According to GW (G0W0 from PBE), HgHF in F-43m, cubic has a calculated lowest direct bandgap of 1.679 eV.
According to GGA-PBEsol, NaTl-type InLi has an electronic density of states near the Fermi level (within about 0.2 eV) of 0.189 states/eV per atom and a Fermi velocity averaged over the Fermi surface of 6.140 10⁵ m/s.
According to WC, YMn6Sn6 in P6/mmm has a calculated bandgap of 0.0 eV.
At the GGA-PBEsol level, MnFe2Pt4Ni5 in Pmmm shows a net magnetic moment μ of 1.2 Bohr magnetons per atom.
According to r²SCAN, ordered HfSn0.5Si0.5O4 in Pmmm, orthorhombic has a lattice parameter a of 3.086 angstrom, a lattice constant b of 6.542 angstrom, a c lattice constant of 6.693 angstrom, a ρ of 7.763 g/cm³ and a mean nearest-neighbour distance of 1.954 angstrom.
At the GGA-PBEsol level, PdPtFe2 in Pmm2, orthorhombic (magnetic ordering: ferromagnetic) shows a ΔH_f of -0.1 eV per atom.
According to r²SCAN+D4, NaSb in P6_3/mmc, hexagonal (input structure: wurtzite (B4)) (remark: doubtful: it includes the strain energy of another functional's geometry) has a relative total energy (P21/c phase taken as zero) of 729.6 meV per atom.
According to SevenNet-0 (machine-learned potential), ordered Zr0.75Ti0.25O2 in Amm2, orthorhombic (at p = 12 GPa) has a cell volume per atom of 11 Å³/atom.